Task: estimate the DFT (PBEsol) result for the step along [1-10] on the (110) surface of Ir in Fm-3m (unreconstructed, one layer high, from the vicinal (5 5 -1) surface with terraces 9.6 Å wide).
Answer: E<sub>step</sub>(unrelaxed) − E<sub>step</sub>(relaxed) per step period 3 meV, number of missing neighbors within 3.25 Å per step period, in excess of those of the terraces 0.00, repeat distance along the step 2.71 Å and height difference between adjacent terraces 1.36 Å